DFT results

K2AgAuS2 (potassium silver gold sulfide) (#12)
functional: r²SCAN+rVV10 shifted to the HSE06 gap
n(0): 2.18
electronic part of the relative permittivity (εel): 4.76
RI at 589 nm: 2.30
birefringence Δn at long wavelengths: 0.367
Δn(589 nm): 0.438
Abbe number Vd: 13

Mg8Pd2Bi (C2/m)
functional: r2SCAN
mean Bader charge on magnesium atoms: 1.38 e
mean Bader charge on palladium atoms: -4.27 e
mean Bader charge on bismuth atoms: -2.47 e

perovskite CaSnO3
functional: GW (G0W0 from r²SCAN)
calculated smallest direct band-gap energy Eg,dir: 4.88 eV
quasiparticle weight at the valence band maximum: 0.77
quasiparticle renormalization factor Z at the CBM: 0.83
calculated band gap in the presence of spin-orbit coupling: 4.78 eV
calculated minimum vertical band gap in the presence of SOC: 4.89 eV
measured: band gap = 4.4 eV (orthorhombic perovskite)

Cs2TeF6 (#164)
functional: r2SCAN
closest Te–F contact distance: 2.09 Å
closest Cs–F contact distance: 3.10 Å

Pd4Ag3Zn2 (C2/m)
functional: r2SCAN
Im ε_inter at ħω = 3 eV: 9.1
Im ε_inter at ħω = 5 eV: 4.8

LaIrPdSn2 (P4/nmm)
functional: r2SCAN
DOS(EF) (with SOC): 0.45 per eV per atom

SbSBr (#62)
functional: r²SCAN+rVV10
density-of-states mass of conduction electrons: 1.5 m_e
effective density of states in the conduction band at 300 K: 4.6e+19 per cm³
spacing of the two lowest CBs: 0.00 eV
effective hole mass: 1.1 m_e
DOS effective mass m*_DOS (holes): 1.5 m_e
effective DOS Nv (T = 300 K): 4.6e+19 per cm³

PmCrWO6 (P-31c)
functional: r²SCAN+U
effective DOS Nv (T = 300 K): 5.9e+20 per cm³
separation of the two highest valence bands in the VBM spin channel: 0.00 eV
magnitude of the VBM offset between spin channels: 1.35 eV